First-principles data

Crystal & Symmetry & Theory & Shear modulus [GPa] & Modulus of elasticity [GPa] & measured \\
\hline
tetragonal SnGa$_{4}$Sb$_{2}$Te & I$\bar{4}$2m, #121 & r2SCAN+rVV10 & 31 & 76 & - \\
hexagonal Ir$_{19}$La$_{5}$P$_{12}$ & P$\bar{6}$2m, #189 & r²SCAN & 78 & 209 & - \\
hexagonal Al$_{3}$Zr$_{2}$C$_{4}$ & P6$_{3}$/mmc, #194 & r²SCAN & 162 & 384 & Al3Zr2C4 (P63mc): shear modulus = 152 GPa (ceramic), Young's modulus = 362 GPa (ceramic) \\
triclinic V$_{2}$Cu$_{5}$O$_{10}$ & P$\bar{1}$, #2 & r2SCAN+U & 41 & 107 & - \\
cubic Nb$_{3}$TiN$_{4}$ & Pm$\bar{3}$m, #221 & r²SCAN & 148 & 383 & - \\
orthorhombic iron monoboride & Cmcm, #63 & r²SCAN & 180 & 437 & FeB (Pnma): Young's modulus = 343 GPa (298 K) \\
RbNbF6 & R-3 & r²SCAN & 10 & 25 & - \\
orthorhombic MnAg$_{2}$SiSe$_{4}$ & Pmn2$_{1}$, #31 & r²SCAN & 14 & 38 & - \\
tetragonal BeFe$_{2}$Ti$_{3}$ & P4/mmm, #123 & r²SCAN & 109 & 271 & - \\
scheelite-type barium tungstate & I4$_{1}$/a, #88 & r²SCAN & 26 & 69 & - \\
orthorhombic potassium magnesium chloride & - & r²SCAN & 18 & 45 & - \\
cubic rubidium telluride & - & r2SCAN+rVV10 & 5 & 14 & - \\
La3Ni2Ge2 & Immm & r²SCAN & 21 & 58 & - \\
half-Heusler CdLiSb & - & r²SCAN & 26 & 64 & - \\
tetragonal YLiO$_{2}$ & P4/nmm, #129 & r²SCAN & 35 & 96 & - \\
monoclinic WMnYKO$_{6}$ & P2$_{1}$, #4 & r²SCAN & 53 & 138 & - \\
Sr3CdS4 & Pmmm & r²SCAN & 31 & 79 & - \\
tetragonal Ni$_{5}$Fe$_{7}$ & P4/mmm, #123 & r²SCAN & 37 & 103 & - \\
Sc2FeIr5B2 & P4/mbm & r²SCAN & 117 & 304 & - \\
hexagonal aluminum iodate & P6$_{3}$, #173 & r²SCAN & 24 & 61 & - \\
Li3RhAl4 & I4/mmm & r²SCAN & 59 & 142 & - \\
monoclinic TiBa$_{2}$OF$_{6}$ & Cc, #9 & r²SCAN & 30 & 77 & - \\
orthorhombic PtNbGe & Pnma, #62 & r²SCAN & 57 & 157 & - \\
hexagonal PdNiSi & P$\bar{6}$2m, #189 & r²SCAN & 71 & 191 & - \\
orthorhombic CuY$_{3}$ & Pnma, #62 & r²SCAN & 21 & 55 & - \\
tetragonal AlFeSi & I4mm, #107 & r²SCAN & 104 & 257 & - \\
hexagonal SrP & P$\bar{6}$2m, #189 & r2SCAN+rVV10 & 30 & 75 & - \\
cubic manganese mononitride & F$\bar{4}$3m, #216 & r²SCAN & 38 & 106 & - \\
W2As3 & C2/m & r²SCAN & 85 & 214 & - \\
ScCo2Si2 & I4/mmm & r²SCAN & 105 & 263 & - \\
Ruddlesden–Popper Zr$_{2}$Sr$_{3}$O$_{7}$ & Cmc2$_{1}$, #36 & r²SCAN & 67 & 173 & - \\
tetragonal InCu$_{2}$BS$_{4}$ & I$\bar{4}$2m, #121 & r²SCAN & 40 & 106 & - \\